DFT results

crystal & symmetry & case & theory & remark & result & experimental value \\
\hline
Pd$_{4}$Te$_{3}$SeBr$_{8}$ & Cm, monoclinic & - & rev-vdW-DF2 & - & hole mass (harmonic mean over directions) 0.653 m_e & - \\
PbSnS$_{2}$ & Amm2, orthorhombic & - & LDA & - & theoretical band gap 0.45 eV & PbSnS2 (Pnma): optical gap = 1.05 eV \\
MnFe2PtNi2 & P4mm & +2% biaxial strain in the (001) plane & LDA & doubtful & net moment 0.00 μB/atom & - \\
Ru$_{6}$CoCu & Pm$\bar{3}$, cubic & fixed Ru$_{6}$CoAg cell & PBEsol & - & density of states within about 0.2 eV of the Fermi level 1.358 states/eV per atom; spin polarisation near the Fermi level 5.52 %; largest spin moment on one atom 1.343 μB & - \\
argyrodite Li$_{6}$PS$_{5}$Cl & - & - & SevenNet-0 (machine-learned potential) & - & volume 20.9 Å³/atom & - \\
B4P3As & I-42m & -1% uniaxial strain along [001] & PBEsol & - & theoretical band gap 0.93 eV & - \\
C$_{5}$H$_{7}$Cl$_{2}$N$_{5}$ & Pnma, orthorhombic & - & r2SCAN+D3(BJ)+SOC & - & energy of formation -0.30 eV/atom & - \\
Y4Pd2ZnGa & R-3m & on the lattice of Y4Cu2ZnGa & HSEsol & - & theoretical band gap 0.00 eV & - \\